First-principles data

formula, method, remark, thermochemical threshold E_th(0 K) [eV]
electron-impact cracking of CdCl2 gas to CdCl⁺ + Cl + 2e⁻, PBE0-D3(BJ)//ωB97X-D3(BJ), not checked against measurements, 12.50
the gas-phase dissociative ionization e⁻ + HfMeF → HfF + CH3⁺ + 2 e⁻, r2SCAN-D4//ωB97X-D3(BJ), not checked against measurements; the spin-orbit correction may lower a closed shell slightly too much, 13.09
ionizing collision of an electron with a free SiHFCl molecule producing SiFCl + H⁺ + 2e, r2SCAN-D4//ωB97X-D3(BJ), not checked against measurements, 15.72
the gas-phase dissociative ionization e⁻ + TaO2Br → TaOBr + O⁺ + 2 e⁻, B2GP-PLYP-D3(BJ)//ωB97X-D3(BJ), not checked against measurements; a ground state's spin is unsure, 20.76